Computed values

clean (100) surface of copper, surface Cu atom (bonded to 8 Cu, and to Mg of the adsorbate; level with the adsorbate-free surface's top heavy atom; one of 4 alike) beside reacted MgCp2 (split into C5H5Mg (on Cu) and C5H5 (on Cu)), surface coverage 0.99 nm⁻² | r2SCAN on r2SCAN+rVV10 geometries (remark: other products may be lower) | Bader charge of Cu (ground state) -0.18 e | Bader charge of Cu (with the core hole, counting its charge) 0.27 e | range of the initial-state Cu 2p3/2 shifts over the like atoms (highest less lowest) 0.06 eV